Compound, Symmetry, System, Method, Result, experimental value
Sb2 Te1, P-3m1, -, r2SCAN+D4, net magnetization 0.00 Bohr magnetons per atom, -
4H-InSb(11-20) surface, -, -, DFT (r2SCAN), valence band maximum below the vacuum level 4.88 eV, InSb (F-43m): ionisation energy 4.8 eV (sum of gap and electron affinity)
As1 In3 Mg1 Se4, R3m, -, r2SCAN+rVV10, modulus of elasticity in shear 14 GPa; modulus of elasticity 37 GPa, -
Ca1 F1 Si3, P-3m1, temperature: 300, Boltzmann equation in r2SCAN, average lattice thermal conductivity at 300 K from the Boltzmann transport equation with r2SCAN 13.94 W/m-K; lattice thermal conductivity along the least conductive direction at 300 K (r2SCAN) 8.42 W/m-K; κ_ph anisotropy (most conductive over least conductive direction) at T = 300 K in r2SCAN 2; mode-averaged phonon linewidth normalized by frequency at 300 K with the r2SCAN meta-GGA 0.9 %; off-diagonal share of the lattice thermal conductivity at 300 K from r2SCAN Boltzmann transport 1.43 %, -